Computed values

Within OFR2, calcium silver chloride (CaAgCl4) (space group I4/mcm, tetragonal) is found to have a density of states N(E) averaged over approximately E_F ± 0.4 eV of 0.371 states/eV per atom.
cesium vanadium chloride (CsVCl3) (space group P6_3/mmc, hexagonal) was studied in PBEsol+U (remark: doubtful), where its total magnetic moment per atom equals 0.60 μB/atom.
Within PET-OMat-S (machine-learned potential), yttrium copper silicide (YCuSi) (space group P4/nmm, tetragonal) (remark: without LO-TO splitting) is found to have a maximum zone-center phonon frequency (no LO-TO splitting) of 293 cm⁻¹.
Within RPA@PBEsol, mercury titanium carbide (HgTi2C) (space group R-3m, rhombohedral) (remark: doubtful: it includes the strain energy of another functional's geometry) is found to have a heat of formation of -0.66 eV atom⁻¹.
ordered TiSn0.5Si1.5C3 (space group P1, triclinic) was studied in HSE06, where its heat of formation equals 0.44 eV atom⁻¹.
HfZrO6 (space group Pm) was studied in HSE06+BSE, where its binding energy E_b of the lowest-energy direct exciton equals 2.420 eV, its reflectance R at λ = 589 nm equals 11.31 % and its 589 nm refractive index equals 2.014.
Within PET-OMat-S (machine-learned potential), intermetallic Zr5MnRh4 (space group P4/mmm, tetragonal) is found to have a lowest q = 0 optical phonon frequency ν_opt (minus sign if imaginary) of 35.87 cm⁻¹.
ScSbSe3 (space group P2_1/m, monoclinic) was studied in r2SCAN+D3(BJ), where its computed minimum direct band gap equals 1.051 eV.
lanthanum gold aluminum germanide (La2Au3Al4Ge) (space group P-4m2, tetragonal) (under uniaxial strain of -2% in the [100] direction) was studied in r2SCAN, where its c equals 10.48 Å, its volumetric mass density equals 8.484 g/cc, its average nearest-neighbour interatomic distance equals 2.710 Å, its smallest first-neighbour distance of gold equals 2.503 Å, its first-shell Au bond distance (max.) equals 2.616 Å and its average Poisson strain equals 0.654 %.
Within HSE06, intermetallic BaNiPb3 (space group I4mm, tetragonal) is found to have a C33 of 81.72 GPa, a C44 of 21.75 GPa, a ν_VRH of 0.288, a polycrystalline longitudinal elastic wave velocity v_l of 2.938 km/s, an aggregate shear-wave velocity V_S of 1.603 km/s and a Debye temperature (elastic) of 175.4 K.
Within PBEsol, ordered Sn0.1Ge0.3Si0.6 (space group Imm2, orthorhombic) ([001]–[010] shear strain: +0.75%) is found to have a strain energy per atom of 0.236 meV per atom and a shearing stress (τ) of 0.456 GPa.
Within PBEsol, intermetallic Co4CdIn3 (space group P4/mmm, tetragonal) is found to have a compression modulus of 152 GPa.